Simulation summary

Q: What does QSGW with the vertex give for ordered Mg₀.₅Hg₀.₅Te (I-42d)?
A: The bandgap E_g (QSGW + vertex) is 2.01 eV and the minimum direct band gap from QSGW with vertex corrections is 2.01 eV.

Task: estimate the QSGW with the vertex result for TlScSe2 (R-3m).
Answer: bandgap E_g (QSGW + vertex) 1.44 eV and minimum direct band gap from QSGW with vertex corrections 2.19 eV